First-principles data

Task: estimate the PBEsol + Boltzmann transport with a constant relaxation time result for Hf2Pt3 (No. 139) (r2SCAN structure) (remark: the same calculation in r2SCAN missed its lab check on Hall coefficients for a constant mean free path; the lattice has imaginary phonons at 295 K in one or more functionals; a component's sign depends on the scattering that is assumed).
Answer: ordinary low-field Hall coefficient R_H for B ∥ a at 295 K (negative for electrons) 0.567 ×10⁻¹⁰ m³/C, low-field ordinary Hall coefficient R_H at 295 K for B ∥ c 0.087 ×10⁻¹⁰ m³/C and ordinary R_H at 295 K (low-field limit, directional average, negative if electron-like) 0.407 ×10⁻¹⁰ m³/C

Q: What does HISS give for a molybdenum substitutional in Si (net spin 2 μB at charge 0 and 1 μB at charge -1) (remark: one charge would lose its carrier to a band)?
A: The generalized coordinate change ΔQ, charge states 0/-1 is 0.64 amu^½ Å and the max. atomic displacement, 0/-1 is 0.04 Å.